Simulation summary

crystal  symmetry  system  functional  remark  result
rubidium vanadium chloride (RbVCl$_{6}$)  R-3  -  r2SCAN  without LO-TO splitting  highest zone-center phonon 347 cm-1
Sr$_{4}$P$_{2}$ClBr  P2/m  -  PET-OMAD-S+D3(BJ) (machine-learned potential)  without LO-TO splitting  highest zone-center phonon 271 cm-1
LaCo2PtAl2  Cccm  -  PBEsol  -  volume 16.0 Å³/atom
zirconium titanium platinum silicide (ZrTiPt$_{2}$Si$_{2}$)  P-4m2  -1.6% biaxial strain parallel to (100)  PBEsol  -  lowest optical phonon at the zone centre (negative if imaginary) 103.7 cm⁻¹